DFT results

With transition-state theory on HSE06-D3(BJ)//r2SCAN+rVV10, we obtain for the etch step (*O)2SiF2 + HF(g) → (*O)SiF3 + *OH (HF breaking the Si-O back bond) on amorphous SiO2 with 4.1 OH per nm² (at a site where one Si atom starts bonded to F at 1.58, F at 1.58, O at 1.59, O at 1.61 Å, 1.45 nm² cell) (remark: r2SCAN+rVV10 missed its lab check on barriers; one patch of a glass that a learned potential made; one site of one small amorphous model; the surface is metastable, as it has a lower form) a log10 of the unimolecular rate constant in s⁻¹ at 25 °C, adsorbed state to transition state of -5.7, a log10 of the unimolecular rate constant in s⁻¹ at 250 °C, adsorbed state to transition state of 2.0 and a log10 of the unimolecular rate constant in s⁻¹ at 600 °C, adsorbed state to transition state of 6.1.
With transition-state theory on HSE06-D3(BJ)//r2SCAN+rVV10 with a ωB97M-V cluster correction, we obtain for the reaction Si-H* + SiH3(NSi2H6) → Si-NSi2H6* + SiH4 (ligand's swap with surface hydrogen) on H-terminated Si(100)-(2×1) with one H per dimer atom (cell area 1.18 nm²) (remark: not checked against measurements) a common logarithm of the rate coefficient in s⁻¹ for reaction from the adsorbed state at T = 300 °C of -3.9 and a common logarithm of the rate coefficient in s⁻¹ for reaction from the adsorbed state at T = 400 °C of -1.7.